DFT results

amorphous In-Ga oxide (In:Ga = 3:1), O atom (bonded to 3 In and 1 Ga; 3.00 Å from the defect) at interstitial H (charge -1; as a hydroxyl; nearest metals In at 2.3 Å, In at 2.4 Å, In at 2.7 Å, In at 2.9 Å and In at 2.9 Å) by LAK on r²SCAN geometries (remark: such values missed their lab check; a learned potential made the glass; metals trap two of the electrons, and in HSE06 such forms are almost never as stable as charge +1) → ¹⁷O NMR quadrupolar coupling parameter C_Q -1.88 MHz
amorphous 3:2:1 indium-gallium-zinc oxide, O atom (bonded to 1 In and 2 Ga; 2.57 Å from the defect) at an O vacancy holding two H (charge 0; as two H on metals; the missing O was bonded to 3 In and 1 Ga; nearest metals In at 2.1 Å, Ga at 2.2 Å, In at 2.4 Å, In at 2.4 Å and Ga at 3.7 Å) by LAK on r²SCAN geometries (remark: such values missed their lab check; a learned potential made the glass) → ¹⁷O NMR quadrupolar coupling parameter C_Q 4.86 MHz
amorphous In-Zn oxide (In:Zn = 2:1), O atom (bonded to 2 In and 2 Zn; 3.89 Å from the defect) at an O vacancy holding one H (charge +1; as H on metal; the missing O was bonded to 3 In and 1 Zn; nearest metals In at 2.1 Å, In at 2.2 Å, In at 2.5 Å, Zn at 2.7 Å and In at 3.6 Å) by HSE06 on r²SCAN geometries (remark: such values missed their lab check; a learned potential made the glass; includes a lasting rearrangement of the glass) → ¹⁷O NMR quadrupolar coupling parameter C_Q -1.09 MHz
amorphous gallium-zinc oxide (1:2 Ga:Zn), O atom (bonded to 1 Ga and 3 Zn at 1.91 to 2.12 Å), no defects, quench #7 by r²SCAN (remark: such values missed their lab check; a learned potential made the glass) → ¹⁷O NMR quadrupolar coupling parameter C_Q -3.54 MHz, electric field gradient asymmetry parameter 0.35
amorphous gallium-zinc oxide (2:1 Ga:Zn), O atom (bonded to 3 Ga; 3.60 Å from the defect) at interstitial H (charge +1; as a hydroxyl; nearest metals Ga at 2.4 Å, Ga at 2.4 Å, Ga at 2.6 Å, Ga at 2.9 Å and Ga at 2.9 Å) by r²SCAN (remark: such values missed their lab check; a learned potential made the glass; includes a lasting rearrangement of the glass) → ¹⁷O NMR quadrupolar coupling parameter C_Q 3.79 MHz, electric field gradient asymmetry parameter 0.22
amorphous In-Ga oxide (In:Ga = 2:1), O atom (bonded to 3 Ga at 1.81 to 2.00 Å), defect-free, quenched sample 6 by r²SCAN (remark: such values missed their lab check; a learned potential made the glass) → ¹⁷O NMR quadrupolar coupling parameter C_Q 5.32 MHz, electric field gradient asymmetry parameter 0.64
amorphous 2:1:1 indium-gallium-zinc oxide, O atom (bonded to 1 Ga and 3 Zn; 2.97 Å from the defect) at an O vacancy (charge +2; the missing O was bonded to 1 In, 2 Ga and 1 Zn; nearest metals In at 1.9 Å, Ga at 2.2 Å, Zn at 2.2 Å, Ga at 2.3 Å and Zn at 2.9 Å) by r²SCAN (remark: such values missed their lab check; a learned potential made the glass) → ¹⁷O NMR quadrupolar coupling parameter C_Q -1.98 MHz, electric field gradient asymmetry parameter 0.79
Ga2O3 in the amorphous state, O atom (bonded to 3 Ga; 3.12 Å from the defect) at an O vacancy (charge 0; the missing O was bonded to 3 Ga; nearest metals Ga at 1.5 Å, Ga at 1.6 Å, Ga at 2.1 Å, Ga at 3.2 Å and Ga at 3.4 Å) by HSE06 on r²SCAN geometries (remark: such values missed their lab check; a learned potential made the glass) → ¹⁷O NMR quadrupolar coupling parameter C_Q 5.18 MHz
amorphous In-Ga-Zn oxide (In:Ga:Zn = 3:1:1), O atom (bonded to 3 In; 2.83 Å from the defect) at an O vacancy (charge 0; the missing O was bonded to 2 In and 1 Ga; nearest metals In at 1.4 Å, Ga at 1.8 Å, In at 2.9 Å, In at 3.3 Å and Zn at 3.5 Å) by r²SCAN (remark: such values missed their lab check; a learned potential made the glass; includes a lasting rearrangement of the glass) → ¹⁷O NMR quadrupolar coupling parameter C_Q 3.22 MHz, electric field gradient asymmetry parameter 0.53
amorphous gallium-zinc oxide (1:5 Ga:Zn), O atom (bonded to 4 Zn; 2.94 Å from the defect) at interstitial H (charge -1; as a hydroxyl; nearest metals Zn at 2.3 Å, Zn at 2.3 Å, Ga at 2.4 Å, Zn at 2.4 Å and Zn at 2.6 Å) by LAK on r²SCAN geometries (remark: such values missed their lab check; a learned potential made the glass; it may ionize in a larger cell; metals trap two of the electrons, and in HSE06 such forms are almost never as stable as charge +1) → ¹⁷O NMR quadrupolar coupling parameter C_Q 2.61 MHz
amorphous 1:4:1 indium-gallium-zinc oxide, O atom (bonded to 3 Ga; 2.80 Å from the defect) at interstitial H (charge -1; as a hydroxyl; nearest metals Ga at 2.3 Å, Ga at 2.4 Å, Ga at 2.6 Å, Ga at 2.7 Å and Ga at 2.8 Å) by LAK on r²SCAN geometries (remark: such values missed their lab check; a learned potential made the glass; metals trap two of the electrons, and in HSE06 such forms are almost never as stable as charge +1; includes a lasting rearrangement of the glass) → ¹⁷O NMR quadrupolar coupling parameter C_Q 2.97 MHz
amorphous 1:3:6 indium-gallium-zinc oxide, O atom (bonded to 1 In and 3 Zn; 3.44 Å from the defect) at interstitial H (charge -1; as H on metal; nearest metals Zn at 1.7 Å, Zn at 1.7 Å, Ga at 2.9 Å, Zn at 3.1 Å and Ga at 3.4 Å) by r²SCAN (remark: such values missed their lab check; a learned potential made the glass; usually not the lowest form at this charge; the sign means little, as η is near 1) → ¹⁷O NMR quadrupolar coupling parameter C_Q 1.56 MHz, electric field gradient asymmetry parameter 0.98
amorphous Ga-Zn oxide (Ga:Zn = 1:1), O atom (bonded to 2 Ga and 2 Zn at 1.85 to 2.15 Å) (the lower in coupling of 2 such), defect-free, quenched sample 3 by r²SCAN (remark: such values missed their lab check; a learned potential made the glass) → ¹⁷O NMR quadrupolar coupling parameter C_Q -2.74 MHz, electric field gradient asymmetry parameter 0.27
amorphous In-Ga-Zn oxide (In:Ga:Zn = 3:1:2), O atom (bonded to 2 In, 1 Ga and 1 Zn; 3.22 Å from the defect) at an O vacancy holding two H (charge +2; as one H on metal and a hydroxyl; the missing O was bonded to 4 In; nearest metals In at 2.1 Å, In at 2.3 Å, In at 2.3 Å, In at 2.6 Å and Ga at 3.5 Å) by LAK on r²SCAN geometries (remark: such values missed their lab check; a learned potential made the glass) → ¹⁷O NMR quadrupolar coupling parameter C_Q -2.64 MHz
amorphous In-Ga-Zn oxide (In:Ga:Zn = 2:1:3), O atom (bonded to 2 In, 1 Ga and 1 Zn at 1.84 to 2.36 Å), defect-free, quenched sample 5 by r²SCAN (remark: such values missed their lab check; a learned potential made the glass) → ¹⁷O NMR quadrupolar coupling parameter C_Q 2.32 MHz, electric field gradient asymmetry parameter 0.68
amorphous In-Ga-Zn oxide (In:Ga:Zn = 4:1:1), O atom (bonded to 2 In and 1 Ga at 1.82 to 2.17 Å), defect-free, quenched sample 5 by r²SCAN (remark: such values missed their lab check; a learned potential made the glass) → ¹⁷O NMR quadrupolar coupling parameter C_Q 3.71 MHz, electric field gradient asymmetry parameter 0.31
amorphous indium-gallium oxide (1:1 In:Ga), O atom (bonded to 2 In and 1 Ga; 3.84 Å from the defect) at an O vacancy holding two H (charge +2; as one H on metal and a hydroxyl; the missing O was bonded to 2 In and 2 Ga; nearest metals Ga at 2.0 Å, In at 2.3 Å, Ga at 2.3 Å, In at 3.0 Å and In at 3.3 Å) by r²SCAN (remark: such values missed their lab check; a learned potential made the glass) → ¹⁷O NMR quadrupolar coupling parameter C_Q 4.92 MHz, electric field gradient asymmetry parameter 0.17
InGaZnO4 quenched into the amorphous state at 270 K ps⁻¹, O atom (bonded to 3 In and 1 Zn; 3.41 Å from the defect) at interstitial H (charge +1; as a hydroxyl; nearest metals Zn at 2.3 Å, Zn at 2.6 Å, In at 2.7 Å, Ga at 2.7 Å and Zn at 2.7 Å) by LAK on r²SCAN geometries (remark: such values missed their lab check; a learned potential made the glass) → ¹⁷O NMR quadrupolar coupling parameter C_Q -1.55 MHz
amorphous indium-gallium oxide (1:2 In:Ga), O atom (bonded to 3 Ga; 2.79 Å from the defect) at an O vacancy holding one H (charge +1; as H on metal; the missing O was bonded to 3 Ga; nearest metals Ga at 1.7 Å, Ga at 1.9 Å, Ga at 2.2 Å, In at 3.2 Å and Ga at 3.7 Å) by r²SCAN (remark: such values missed their lab check; a learned potential made the glass; includes a lasting rearrangement of the glass) → ¹⁷O NMR quadrupolar coupling parameter C_Q 6.66 MHz, electric field gradient asymmetry parameter 0.08
amorphous In2O3, O atom (bonded to 3 In at 2.04 to 2.11 Å) (the higher in coupling of 2 such), defect-free, quenched sample 5 by r²SCAN (remark: such values missed their lab check; a learned potential made the glass) → ¹⁷O NMR quadrupolar coupling parameter C_Q 5.34 MHz, electric field gradient asymmetry parameter 0.33
amorphous In-Ga oxide (In:Ga = 1:5), O atom (bonded to 2 In and 2 Ga at 1.83 to 2.36 Å), defect-free, quenched sample 3 by HSE06 on r²SCAN geometries (remark: such values missed their lab check; a learned potential made the glass) → ¹⁷O NMR quadrupolar coupling parameter C_Q -3.79 MHz
amorphous gallium-zinc oxide (5:1 Ga:Zn), O atom (bonded to 3 Ga at 1.83 to 1.89 Å) (the higher in coupling of 2 such), no defects, quench #6 by r²SCAN (remark: such values missed their lab check; a learned potential made the glass) → ¹⁷O NMR quadrupolar coupling parameter C_Q 6.13 MHz, electric field gradient asymmetry parameter 0.49
amorphous indium-zinc oxide (1:2 In:Zn), O atom (bonded to 3 In and 1 Zn; to 2 In and 2 Zn without the defect; 1.91 Å from the defect) at an O vacancy holding one H (charge +1; as H on metal; the missing O was bonded to 1 In and 3 Zn; nearest metals Zn at 1.7 Å, In at 1.9 Å, Zn at 2.2 Å, Zn at 2.7 Å and In at 3.3 Å) by LAK on r²SCAN geometries (remark: such values missed their lab check; a learned potential made the glass) → ¹⁷O NMR quadrupolar coupling parameter C_Q 2.67 MHz
amorphous In-Zn oxide (In:Zn = 1:3), O atom (bonded to 3 In at 2.08 to 2.13 Å), defect-free, quenched sample 5 by HSE06 on r²SCAN geometries (remark: such values missed their lab check; a learned potential made the glass) → ¹⁷O NMR quadrupolar coupling parameter C_Q 4.58 MHz
amorphous In-Ga-Zn oxide (In:Ga:Zn = 1:3:2), O atom (bonded to 1 In, 1 Ga and 2 Zn; 3.81 Å from the defect) at an O vacancy (charge 0; the missing O was bonded to 1 Ga and 3 Zn; nearest metals Zn at 1.2 Å, Ga at 1.4 Å, Zn at 3.0 Å, Zn at 3.2 Å and Ga at 3.2 Å) by r²SCAN (remark: such values missed their lab check; a learned potential made the glass; includes a lasting rearrangement of the glass) → ¹⁷O NMR quadrupolar coupling parameter C_Q -1.82 MHz, electric field gradient asymmetry parameter 0.66
amorphous 5:1:6 indium-gallium-zinc oxide, O atom (bonded to 3 In and 1 Zn at 2.01 to 2.22 Å), no defects, quench #7 by HSE06 on r²SCAN geometries (remark: such values missed their lab check; a learned potential made the glass) → ¹⁷O NMR quadrupolar coupling parameter C_Q 1.75 MHz
amorphous In-Zn oxide (In:Zn = 5:1), O atom (bonded to 4 In; 2.96 Å from the defect) at interstitial H (charge -1; as H on metal; nearest metals In at 1.9 Å, In at 2.0 Å, In at 2.9 Å, In at 3.1 Å and In at 3.3 Å) by r²SCAN (remark: such values missed their lab check; a learned potential made the glass; usually not the lowest form at this charge; includes a lasting rearrangement of the glass; the sign means little, as η is near 1) → ¹⁷O NMR quadrupolar coupling parameter C_Q -1.41 MHz, electric field gradient asymmetry parameter 0.92
amorphous 2:1:2 indium-gallium-zinc oxide, O atom (bonded to 2 In and 1 Zn at 1.91 to 2.08 Å), no defects, quench #5 by HSE06 on r²SCAN geometries (remark: such values missed their lab check; a learned potential made the glass) → ¹⁷O NMR quadrupolar coupling parameter C_Q 5.09 MHz
amorphous 10:1:1 indium-gallium-zinc oxide, O atom (bonded to 3 In; 3.40 Å from the defect) at an O vacancy (charge 0; the missing O was bonded to 4 In; nearest metals In at 1.7 Å, In at 2.0 Å, In at 2.5 Å, In at 2.9 Å and Zn at 3.7 Å) by r²SCAN (remark: such values missed their lab check; a learned potential made the glass) → ¹⁷O NMR quadrupolar coupling parameter C_Q 4.03 MHz, electric field gradient asymmetry parameter 0.10
amorphous 1:2:1 indium-gallium-zinc oxide, O atom (bonded to 2 Ga and 1 Zn; 3.34 Å from the defect) at an O vacancy (charge 0; the missing O was bonded to 1 In, 1 Ga and 1 Zn; nearest metals Ga at 1.6 Å, Zn at 1.8 Å, In at 2.5 Å, Zn at 3.2 Å and Ga at 3.3 Å) by r²SCAN (remark: such values missed their lab check; a learned potential made the glass) → ¹⁷O NMR quadrupolar coupling parameter C_Q 4.64 MHz, electric field gradient asymmetry parameter 0.57